Calculations on a neutral sodium-on-bismuth antisite defect in CuAu-type BiNa (32-atom supercell, Bi-rich conditions) with r2SCAN+D3(BJ) (remark: doubtful: it includes the strain energy of another functional's geometry) yield a formation enthalpy of 0.96 eV.